monolayer GaS on a polar monolayer of α-In2Se3-type Ga2Te3, 2×2 on √3×√3 cells, rotated by 30°, the polar layer strained to fit, as the polar layer's dipole switches from away from GaS to toward it by optB86b-vdW (remark: not checked against measurements) -> change in the electrostatic potential step ΔV (vacuum above minus vacuum below) 1.382 V, variation of the conduction band offset (CBO), taken as GaS minus the polar layer -0.702 eV, atom-averaged electrostatic potential shift, GaS minus polar layer 0.664 V
monolayer GaSe-type AlSe on a polar α-In2Se3-type Ga2Se3 monolayer, 1×1 on 1×1 cells, the polar layer strained to fit, as the polar layer's dipole switches from away from GaSe-type AlSe to toward it by rev-vdW-DF2 (remark: not checked against measurements) -> change in the electrostatic potential step ΔV (vacuum above minus vacuum below) 2.158 V, change in the mean electrostatic potential at GaSe-type AlSe's atoms relative to the polar layer's 1.037 V